Computed values

## MoF6 adsorbed on bare hexagonal La2O3(0001), coverage 0.83 per nm², intact
r²SCAN+rVV10 results
remark: partly dissociated, with a bond stretched by over 18%; at best metastable, as a reacted form is lower in r2SCAN+rVV10; a bond of the surface opens
net QTAIM charge of the adsorbate: -0.80 e
adsorption-induced change in vacuum level, ΔE_vac: 1.26 eV

## atomic I adsorbed on Si-terminated NiSi2(111) precovered with 5.2 CH2CHCH2 per nm², 1.15 nm² cell
rev-vdW-DF2 results
remark: the surface itself rearranges; the layer has a lower arrangement that the search missed; the search may have missed a lower arrangement of the layer
net atoms-in-molecules (AIM) charge of the adsorbate: -0.39 e
ΔΦ (after minus before adsorption): 0.29 eV
highest harmonic vibrational frequency of the adsorbate: 95 cm-1

## Ti(0001) with adsorbed TaCl5 and no other surface species or termination layer, coverage 0.84 per nm², intact
r²SCAN+rVV10 results
remark: the slab's magnetism is unchecked; the slab's magnetism is probably much exaggerated; at best metastable, as a reacted form is lower in r2SCAN+rVV10; some Bader basins are ill defined
net QTAIM charge of the adsorbate: -2.84 e

## CH3 adsorbed on CO-precovered Ru(0001) with 9.8 CO per nm², 1.02 nm² cell
rev-vdW-DF2 results
net atoms-in-molecules (AIM) charge of the adsorbate: -0.18 e
ΔΦ (after minus before adsorption): -0.15 eV
highest harmonic vibrational frequency of the adsorbate: 2894 cm-1

## CHCCHCHCCH2C adsorbed on Ir(100)
rev-vdW-DF2 results
net atoms-in-molecules (AIM) charge of the adsorbate: -0.79 e
work function change upon adsorption at one adsorbate per 1.19 nm²: -0.95 eV
highest harmonic vibrational frequency of the adsorbate: 3022 cm-1

## CH3 on Rh(211) precovered with C5HF6O2 (hfac) at 1.7 per nm², 1.78 nm² cell, hfac: hexafluoroacetylacetonate
rev-vdW-DF2 results
remark: the layer has a lower arrangement that the search missed; the search may have missed a lower arrangement of the layer
net atoms-in-molecules (AIM) charge of the adsorbate: -0.12 e
ΔΦ (after minus before adsorption): -0.10 eV
highest harmonic vibrational frequency of the adsorbate: 3030 cm-1

## Si(OEt)4 adsorbed on bare β-Si3N4(0001), coverage 0.67 per nm², intact
r²SCAN+rVV10 results
remark: partly dissociated, with a bond stretched by over 18%; the surface is metastable, as it has a lower form
net QTAIM charge of the adsorbate: -0.05 e
adsorption-induced change in vacuum level, ΔE_vac: -1.29 eV

## Ni(PF3)4 on Ni/Si-terminated NiSi(111) in the presence of preadsorbed chlorine (5.2 × 10¹⁴ atoms/cm²), 1.54 nm² cell
rev-vdW-DF2 results
remark: the search may have missed a lower arrangement of the layer
net atoms-in-molecules (AIM) charge of the adsorbate: -0.05 e
ΔΦ (after minus before adsorption): 0.03 eV
highest harmonic vibrational frequency of the adsorbate: 898 cm-1

## CH2 adsorbed on N(CH3)2-precovered Mo(110) with 4.5 N(CH3)2 per nm², 1.12 nm² cell
rev-vdW-DF2 results
remark: the layer rearranges into a higher form than its reference, and a lower one may exist
net atoms-in-molecules (AIM) charge of the adsorbate: -0.84 e
ΔΦ (after minus before adsorption): 0.00 eV
highest harmonic vibrational frequency of the adsorbate: 2987 cm-1

## SiH3SiH2SiH2 on the Si-terminated (10-12) surface of NbSi2 precovered with 9.1 Cl/nm², 1.53 nm² cell
rev-vdW-DF2 results
remark: the surface itself rearranges; the layer rearranges into a higher form than its reference, and a lower one may exist; the layer has a lower arrangement that the search missed; the search may have missed a lower arrangement of the layer; may include a further rebuilding of the surface
net atoms-in-molecules (AIM) charge of the adsorbate: 0.29 e
ΔΦ (after minus before adsorption): -0.11 eV
highest harmonic vibrational frequency of the adsorbate: 2174 cm-1

## SnCl4 adsorbate on a distorted, bare cubic TaN(100) slab, coverage 0.65 per nm², intact
r²SCAN+rVV10 results
remark: partly dissociated, with a bond stretched by over 18%; the thin slab distorts; the surface is metastable, as it has a lower form; at best metastable, as a reacted form is lower in r2SCAN+rVV10
net QTAIM charge of the adsorbate: -1.44 e
change in surface work function due to the adsorbate: 0.72 eV

## CoCl2 adsorbate on the Si termination of CoSi2(111) with an existing N(CH3)2 adlayer (3.6 N(CH3)2 nm⁻²), 1.12 nm² cell
rev-vdW-DF2 results
net atoms-in-molecules (AIM) charge of the adsorbate: -1.02 e
ΔΦ (after minus before adsorption): 0.80 eV
highest harmonic vibrational frequency of the adsorbate: 307 cm-1

## atomic C adsorbed on Ni-terminated δ-Ni2Si(100) (axes b < a < c) precovered with 13.4 Si per nm², 1.05 nm² cell
rev-vdW-DF2 results
net atoms-in-molecules (AIM) charge of the adsorbate: -2.36 e
ΔΦ (after minus before adsorption): -0.01 eV
highest harmonic vibrational frequency of the adsorbate: 752 cm-1

## MoO2Cl2/a-Ta2O5 with 4.7 surface OH groups per nm², coverage 0.79 per nm², intact
r²SCAN+rVV10 results
remark: distant slab atoms move, so it may depend on the cell's size; one small patch, and a learned potential made the glass; the surface is metastable, as it has a lower form
net QTAIM charge of the adsorbate: -0.17 e
adsorption-induced change in vacuum level, ΔE_vac: 1.17 eV

## SiH3CH3 on the Si-terminated (110) surface of Mo3Si precovered with 8.9 Cl/nm², 1.35 nm² cell
rev-vdW-DF2 results
net atoms-in-molecules (AIM) charge of the adsorbate: 0.01 e
ΔΦ (after minus before adsorption): 0.01 eV
highest harmonic vibrational frequency of the adsorbate: 3028 cm-1

## SiH2I adsorbed on Si-terminated IrSi(011) (axes b < a < c) precovered with 8.9 Cl per nm², 1.57 nm² cell
rev-vdW-DF2 results
net atoms-in-molecules (AIM) charge of the adsorbate: 1.04 e
ΔΦ (after minus before adsorption): -0.32 eV
highest harmonic vibrational frequency of the adsorbate: 2186 cm-1

## NH2* on Al-terminated NiAl(100)
rev-vdW-DF2 results
net atoms-in-molecules (AIM) charge of the adsorbate: -0.89 e
work function change upon adsorption at one adsorbate per 1.0 nm²: -0.36 eV
highest harmonic vibrational frequency of the adsorbate: 3382 cm-1

## Cu(100) with adsorbed N2H4 and no other surface species or termination layer, coverage 0.99 per nm², intact
r²SCAN+rVV10 results
net QTAIM charge of the adsorbate: 0.10 e
change in surface work function due to the adsorbate: -1.32 eV

## SiH3N(CH3)2 adsorbed on Ru/Si-terminated CsCl-type RuSi(110) precovered with 2.1 tmm per nm², 0.97 nm² cell, tmm: trimethylenemethane
rev-vdW-DF2 results
remark: an adsorbed state may be short-lived; it may split as it lands
net atoms-in-molecules (AIM) charge of the adsorbate: 0.04 e
ΔΦ (after minus before adsorption): -0.41 eV
highest harmonic vibrational frequency of the adsorbate: 2988 cm-1

## Cu(CF2C(O)CHC(CF3)O)(hfac) adsorbed on Al/Cu-terminated η2-CuAl(001) (axes b < c < a), hfac: hexafluoroacetylacetonate
rev-vdW-DF2 results
remark: some starts fell apart, so it may be short-lived
net atoms-in-molecules (AIM) charge of the adsorbate: -3.16 e
work function change upon adsorption at one adsorbate per 1.48 nm²: 0.87 eV
highest harmonic vibrational frequency of the adsorbate: 3135 cm-1

## H* on Al-terminated RuAl(100) with I preadsorbed at a coverage of 5.6 nm⁻², 1.07 nm² cell
rev-vdW-DF2 results
net atoms-in-molecules (AIM) charge of the adsorbate: -0.41 e
ΔΦ (after minus before adsorption): -0.03 eV
highest harmonic vibrational frequency of the adsorbate: 1785 cm-1

## Al(dmap)Cl adsorbed on Al/Cu-terminated θ-CuAl2(101), dmap: 1-dimethylamino-2-propoxide
rev-vdW-DF2 results
net atoms-in-molecules (AIM) charge of the adsorbate: 0.26 e
work function change upon adsorption at one adsorbate per 1.41 nm²: -1.25 eV
highest harmonic vibrational frequency of the adsorbate: 3057 cm-1

## CH3 on Al/Rh-terminated RhAl(110) in the presence of preadsorbed phosphorus (5.9 × 10¹⁴ atoms/cm²), 1.01 nm² cell
rev-vdW-DF2 results
net atoms-in-molecules (AIM) charge of the adsorbate: -0.35 e
ΔΦ (after minus before adsorption): -0.52 eV
highest harmonic vibrational frequency of the adsorbate: 3038 cm-1

## SiH3CH3 adsorbate on the CoSi(100) slab with mixed Co–Si termination and a pre-existing adlayer of 4.3 PF3 units per nm², 1.17 nm² cell
rev-vdW-DF2 results
net atoms-in-molecules (AIM) charge of the adsorbate: 0.10 e
ΔΦ (after minus before adsorption): -0.27 eV
highest harmonic vibrational frequency of the adsorbate: 3055 cm-1